Compound; Space group; Case; Method; Remark; Result
MgZn7Se8; No. 216; substitutional arsenic on the zinc site, ordered alloy, 4-fold Se-coordinated 4b site, mean host bond length 2.47 Å, pure-element chemical potentials; rev-vdW-DF2 with HSE06 band edges; not checked against measurements; "formation energy with Fermi level in mid gap 2.40 eV; most stable charge with Fermi level in mid gap 1 e"
rhombohedral lithium metaniobate; No. 161; substitutional sodium on the niobium site; DD-RSH-CAM; a charge may not be stable; "transition level above valence band (+3/+2) 2.31 eV; transition level below conduction band (+3/+2) 3.88 eV; transition level above valence band (+2/+1) 2.41 eV; transition level below conduction band (+2/+1) 3.78 eV; transition level above valence band (+1/0) 2.52 eV; transition level below conduction band (+1/0) 3.67 eV"
adsorbate-free (100) surface of Si0.5Ge0.5 with p(2×2)-ordered tilted dimers; -; C atom (bonded to 2 F and C, and to Ge of the surface) of intact adsorbed hexafluorobutadiene, coverage = 0.82/nm2; PBEsol ΔSCF on r2SCAN+rVV10 geometries; "not checked against measurements; one random arrangement of the alloy"; core-level C 1s binding-energy shift (relative to C bonded to 2 F and C in gaseous C4F6) -2.50 eV
antipolar orthorhombic (Pbca) ZrO2 with Sr on 3.12% of the cation sites and Nb on 6.25% of the cation sites; -; stress-free, one quasi-random Zr29Nb2SrO64 cell; HSE06 on r2SCAN+rVV10 geometries; not checked against measurements; "highest filled level relative to the polar Pca21 phase's (aligned at the anions) -0.02 eV; lowest empty level relative to the polar Pca21 phase's (aligned at the anions) -0.01 eV"
Sb-doped 2H-MoS2 (P63/mmc, 6.25% of S sites substituted, 2.3×10²¹ cm⁻³); -; neutral dopants periodically arranged in the layered bulk, cell fixed to the undoped r2SCAN+rVV10 one, spin-orbit interaction omitted; LAK on r2SCAN+rVV10 geometries; "not checked against measurements; its carriers are neither clearly free nor bound"; energy of the conduction valley at K relative to the band edge (undoped host) 0.039 eV
subsurface N_i in Ti(0001); -; 1.9 N atoms/nm², lowest-energy site within 2.15 Å below the surface; r2SCAN+rVV10 on rescaled rev-vdW-DF2 geometries; "the same calculation in rev-vdW-DF2 missed its lab check on pure metals; magnetic, but relaxed without spin"; "absorption energy (N taken from gaseous NH3 minus 3/2 H2, negative if exothermic) -2.93 eV; energy relative to N on the surface -0.52 eV"
wurtzite aluminium nitride; No. 186; complex of substitutional sulfur on the nitrogen site and substitutional gallium on the aluminum site, net charge +1 e; r²SCAN; -; "Bader charge of N (mean over 2 atoms 3.8 Å from the defect's centre) -2.40 e; Bader charge of Al (one atom 3.8 Å from the defect's centre) 2.41 e; Bader charge of Al (one atom 3.9 Å from the defect's centre) 2.41 e; Bader charge of N (one atom 5.3 Å from the defect's centre) -2.42 e"
Nb diffusion along the Σ3 (111)[1-10] symmetric tilt grain boundary in bcc Mo; -; -; r²SCAN; this method missed its lab check; segregation energy from its most stable site in bulk Mo (negative if bound) -0.05 eV